First-principles data

Calculations on Mn2NiGa (Fm-3m, no. 225) with DFT (r2SCAN) yield a lowest energy among non-FM spin configurations, referenced to FM of 45 meV per magnetic atom.
With DFT (r2SCAN), we obtain for MnOs (Pm-3m, no. 221) a lowest energy among non-FM spin configurations, referenced to FM of 73.8 meV per magnetic atom.
Calculations on ZnNiSb2O5 (P-1, no. 2) with r2SCAN+U+rVV10 yield a lowest energy among non-FM spin configurations, referenced to FM of -3 meV per magnetic atom.
Calculations on (H3O)Fe2O(AsF5)(AsF6)3F2 (C2/m) with r2SCAN+U+rVV10 yield a lowest energy among non-FM spin configurations, referenced to FM of -228 meV per magnetic atom.
Calculations on YFeC (Pnma, no. 62) with DFT (r2SCAN) (remark: the magnetic order is undecided) yield a lowest energy among non-FM spin configurations, referenced to FM of -2 meV per magnetic atom.
Calculations on FeNb3Se8 (P-3m1, no. 164) with r2SCAN+rVV10 yield a lowest energy among non-FM spin configurations, referenced to FM of -33 meV per magnetic atom.
With r2SCAN+U, we obtain for CuMgMnGaO4 (I-4, no. 82) (remark: the magnetic order is undecided) a lowest energy among non-FM spin configurations, referenced to FM of 0.0 meV per magnetic atom.
With DFT (r2SCAN), we obtain for MnNiCu2Al2 (P4/mmm, no. 123) a lowest energy among non-FM spin configurations, referenced to FM of -15 meV per magnetic atom.
Calculations on VOF (vanadium(III) oxyfluoride) (P2/m, no. 10) with r2SCAN+U yield a lowest energy among non-FM spin configurations, referenced to FM of -56.3 meV per magnetic atom.
With r2SCAN+rVV10, we obtain for Y2Co2Se5 (Cm, no. 8) a lowest energy among non-FM spin configurations, referenced to FM of -155 meV per magnetic atom.
With DFT (r2SCAN), we obtain for Cr6Ga3CN2 (P6_3/mcm, no. 193) a lowest energy among non-FM spin configurations, referenced to FM of -149 meV per magnetic atom.
Calculations on CaNiIn2O5 (Pbam, no. 55) with r2SCAN+U yield a lowest energy among non-FM spin configurations, referenced to FM of -3 meV per magnetic atom.
Calculations on V2CrC2 (I4/mmm, no. 139) with DFT (r2SCAN) yield a lowest energy among non-FM spin configurations, referenced to FM of -457 meV per magnetic atom.
Calculations on BiRu2O5 (Pnma, no. 62) with r2SCAN+rVV10 yield a lowest energy among non-FM spin configurations, referenced to FM of -26 meV per magnetic atom.
With r2SCAN+U, we obtain for FeTiO3F (Cc) a lowest energy among non-FM spin configurations, referenced to FM of -117 meV per magnetic atom.
With DFT (r2SCAN), we obtain for Ti9V2Co2NiC11 (P4/mmm, no. 123) (remark: the magnetic order is undecided) a lowest energy among non-FM spin configurations, referenced to FM of 0.0 meV per magnetic atom.